DFT results

When Sr on Hf's site next to Y on Hf's site in HfO2 (Pca21) (charge 0, spin 1/2, about C1 symmetry, nucleus: O with 2 Hf at 2.06 Å, 1 Y at 2.25 Å and 1 Sr at 2.86 Å, 2.61 Å from the atom with the most spin) is calculated with PBEsol on HSE06 geometries (remark: a lower, rearranged state exists; the electron may be partly the host's own), the isotropic hyperfine parameter a for ¹⁷O is -9.86 MHz, the anisotropic ¹⁷O hyperfine coupling constant b (A∥ = a + 2b) is -13.6 MHz, the oxygen-17 quadrupole coupling constant (QCC) is 1.12 MHz and the spin-up minus spin-down electron count in the atom's Voronoi cell is 0.087 electrons.
When the H_i–Cl_O complex in m-ZrO2 (charge +1, spin 1/2, on the O site with 3 Zr at a mean 2.09 Å, about C1 symmetry, nucleus: O with 4 Zr at 2.15 to 2.25 Å, 2.17 Å from the atom with the most spin) is calculated with HSE06 (remark: this charge is never the stable one), the isotropic hyperfine parameter a for ¹⁷O is 0.29 MHz, the anisotropic ¹⁷O hyperfine coupling constant b (A∥ = a + 2b) is -3.14 MHz, the oxygen-17 quadrupole coupling constant (QCC) is -1.10 MHz, the electric field gradient asymmetry parameter is 0.48, the spin-up minus spin-down electron count in the atom's Voronoi cell is 0.038 electrons and the integrated p spin density inside the atomic PAW sphere is 0.004 electrons.